Computed values

* In_2 cluster on 1L-MoS2, lowest form found, unreacted with the surface: HSE06+D3(BJ)//r2SCAN+rVV10 (remark: the same calculation in r2SCAN+rVV10 missed its lab check; the program warned about an electronic state) island binding energy per atom with respect to well-separated adatoms (> 0 if bound) 0.00 eV, E_detach (one atom to an isolated adatom) 0.00 eV, average energy per atom needed to remove all atoms of the cluster from the surface to vacuum as free atoms 1.61 eV